Calculated properties

1. Sb2Te3, recoiling Te atom, tetradymite structure, bonded to 3 Sb, 140-atom cell at 0 K, at r2SCAN+rVV10's lattice, kicked about 3° off [0001], 53° from pointing at a bonded neighbour, on a line that passes 2.3 Å from the Te atom 3.8 Å ahead, one trajectory after a recoil of 11.9 eV: r2SCAN molecular dynamics distance of the struck atom from its site (at 884.1 fs) 0.74 Å, distance of the struck atom from its site (at 1319.1 fs) 0.30 Å